Computed values

HSE06 predicts that Nb2AlC MAX phase (remark: not checked against measurements) has a spin-summed Fermi surface area of 22.8 Å⁻², a ⟨v_F⟩ of 6.96 ×10⁵ m/s and a DOS at E_F of 0.345 states/(eV atom).

TASK predicts that Be1 Pd2 (#139) (remark: not checked against measurements) has a spin-summed Fermi surface area of 33.4 Å⁻², a ⟨v_F⟩ of 10.5 ×10⁵ m/s and a DOS at E_F of 0.248 states/(eV atom).

PBEsol gives L12 scandium trialuminide (remark: not checked against measurements) a spin-summed Fermi surface area of 23.4 Å⁻², a ⟨v_F⟩ of 8.87 ×10⁵ m/s and a DOS at E_F of 0.310 states/(eV atom).

TASK gives Al1 Li2 Pd1 (#216) (remark: not checked against measurements) a spin-summed Fermi surface area of 36.9 Å⁻², a ⟨v_F⟩ of 10.6 ×10⁵ m/s and a DOS at E_F of 0.320 states/(eV atom).

LAK predicts that Heusler LiAg2In (remark: not checked against measurements) has a spin-summed Fermi surface area of 32.3 Å⁻², a ⟨v_F⟩ of 13.6 ×10⁵ m/s and a DOS at E_F of 0.266 states/(eV atom).

r²SCAN (VASP) predicts that B2 RuAl (Pm-3m) (remark: not checked against measurements) has a spin-summed Fermi surface area of 54.8 Å⁻², a ⟨v_F⟩ of 7.31 ×10⁵ m/s and a DOS at E_F of 0.777 states/(eV atom).

r²SCAN with spin–orbit coupling gives Au2 Be1 (#139) (remark: not checked against measurements) a spin-summed Fermi surface area of 33.5 Å⁻², a ⟨v_F⟩ of 12.7 ×10⁵ m/s and a DOS at E_F of 0.246 states/(eV atom).

PBEsol predicts that alpha-molybdenum disilicide (remark: not checked against measurements) has a spin-summed Fermi surface area of 5.96 Å⁻², a ⟨v_F⟩ of 6.16 ×10⁵ m/s and a DOS at E_F of 0.0819 states/(eV atom).